Computed values

CdPtF6 (space group P-31c)
functional: HSE
theoretical smallest direct gap: 4.438 eV

TaNbI6Br2 (space group C2), uniaxial ε_[010] = +1.5%, ε⊥ = 0
functional: rVV10
effective mass of electrons: 1.27 m0

KLuO2 (space group R-3m)
functional: GGA-PBEsol
atomic volume: 15.1 A^3/atom

Ti2BiSb3 (space group Fmm2), +1% equibiaxial strain in (001)
functional: GGA-PBEsol
theoretical band-gap energy: 0.00 eV

Ba2CdSeO6 (space group Fm-3m)
functional: DFT-LDA
Hill-averaged shear modulus GH: 75.19 GPa
VRH-averaged elastic modulus E: 189.9 GPa
elastic tensor component C11: 242.4 GPa
elastic tensor component C12: 78.98 GPa
elastic tensor component C44: 71.14 GPa
νH: 0.263

LaAlSe3 (space group Pm-3m)
functional: r2SCAN+D3(BJ)
atomic volume: 23.4 A^3/atom

Ca2Ir4InGe3 (space group P-4m2), -3.6% uniaxial strain along [001]
functional: HSE
atomic volume: 18.5 A^3/atom

Ca8Pd5AuZn2 (space group Fmm2), Fmm2 ordered phase, 17% dissimilar pairs
functional: HSE
electronic density of states near the Fermi level (within about 0.4 eV): 0.366 states/eV per atom

FeCo4Pd2Pt3 (space group Pmm2), at 15 GPa
functional: GGA-PBEsol
magnetic moment: 1.18 Bohr magnetons per atom

PtSe2O8 (space group C2/m), on the lattice of PtS2O8
functional: HSE
theoretical smallest direct gap: 3.694 eV

Rh3Al3Si (space group R-3m)
functional: HSE
bulk modulus K: 189 GPa

Co4Ag3Al (space group Cm)
functional: GGA-PBEsol
Ag-site bond length averaged over the 12 nearest neighbours: 2.775 Å